Q: What does PBEsol on HSE06 geometries give for Au_{Ga} in hexagonal gallium mononitride (charge 0, spin 1, about Cs symmetry, nucleus: Ga with 4 N at 1.94 to 1.95 Å, 3.23 Å from the atom with the most spin) (remark: the ground state is unsure)?
A: The CQ(⁶⁹Ga) is 5.84 MHz and the spin-up minus spin-down electron count in the atom's Voronoi cell is 0.004 electrons.